r²SCAN+rVV10 gives the band of the symmetric C-H stretch of CH3 bonded to Si (3 modes per cell) at the reacting site before the step O-SiMe3* + MgCp2 → O-Mg(C5H5)* + Si(C5H5)Me3 (earlier: SiMe3(NMe2) binds at O-H and loses NMe2 as HNMe2) on OH-terminated α-cristobalite SiO2(101) with 4.9 single Si-OH groups per nm² (1.6 nm² cell) (remark: not checked against measurements) a per-cell infrared absorption intensity for light polarized normal to the surface of 2.2 km/mol.
HSE06 on r²SCAN geometries gives the O atom (of those within 4 Å) whose 1s level changes most at interstitial H (charge -1) in InGaZnO4 in the amorphous phase (remark: such values missed their lab check; a learned potential made the glass; some sites aren't minima in HSE06; some sites include a lasting rearrangement of the glass; most sites probably have a lower form) a ¹⁷O NMR quadrupolar coupling magnitude abs(C_Q), averaged over 66 sites of 3.77 MHz, a minimum magnitude of the ¹⁷O quadrupolar coupling constant C_Q over 66 sites of 1.21 MHz, a ¹⁷O C_Q magnitude (max of 66 sites) of 6.31 MHz, a 1σ spread in the magnitude of C_Q(¹⁷O) across 66 sites of 1.40 MHz and a site-averaged magnitude of C_Q for ¹⁷O coordinated to 2 Ga and 1 Zn (4 sites) of 5.25 MHz.
r²SCAN on r²SCAN+rVV10 geometries gives a Cl atom (bonded to Sn, and to Ti of the surface; one of 4 alike) of intact adsorbed SnCl4 on pristine TiN (100) facet (coverage 0.86 per nm²) a ground-state partial charge on Cl from Bader analysis of -0.69 e, a Bader charge on core-ionised Cl, counting the hole's positive charge of -0.03 e and an adsorbate Bader electron gain in the core-hole state (overstates charge transfer) of 0.42.
r2SCAN gives an In atom (bonded to 6 O; 3.77 Å from the defect) at an O vacancy (charge +2; the missing O was bonded to 2 In and 1 Ga; nearest metals Ga at 2.0 Å, In at 2.3 Å, In at 2.5 Å, Ga at 2.7 Å and In at 3.0 Å) in amorphous In-Ga oxide (In:Ga = 2:1) (remark: such values missed their lab check, which had only other elements; a learned potential made the glass) a ¹¹⁵In C_Q of 280 MHz and a quadrupole asymmetry parameter η of 0.23.
DD-PBE0 predicts that a water molecule added to amorphous indium–zinc oxide (In:Zn = 1:3), either intact or as two hydroxyl groups (Fermi level at the conduction band minimum, against water vapour) (remark: a learned potential made the glass; not checked against measurements, and a related check on crystals missed; without dispersion) has a standard deviation over sites beside voids of the formation energy, charge 0, as two hydroxyls of 0.31 eV.
r²SCAN+rVV10 gives CH3CH2SH on pristine GaSb(110) (coverage 0.63 per nm², intact) a q_ads (Bader, net) of 0.08 e and an adsorption-induced vacuum level shift of -0.46 eV.
r²SCAN+rVV10 gives w-Zn0.67Mg0.33O with 8.33% Ga and 4.17% compensating vacancies on the cation sublattice (stress-free, one quasi-random Zn26Mg16Ga4O48 cell, single domain) (remark: not checked against measurements) an elastic tensor component C11 of 196 GPa, an elastic tensor component C12 of 115 GPa, an elastic tensor component C13 of 101 GPa, an elastic tensor component C33 of 144 GPa and an elastic tensor component C44 of 41 GPa.
harmonic transition-state theory on RPBE//rev-vdW-DF2 gives SiH2I2* → SiHI2* + H* on Ru/Si-terminated CsCl-type RuSi(110) with 12.3 O/nm² preadsorbed (0.97 nm² cell) (remark: the layer has a lower arrangement that the search missed; the surface itself rearranges; counts from the reactant's rearranged layer; the search may have missed a lower arrangement of the layer; may include a further rebuilding of the surface) a log10 of the reactive sticking probability at 300 °C, assuming no blocking by the layer of -19.0.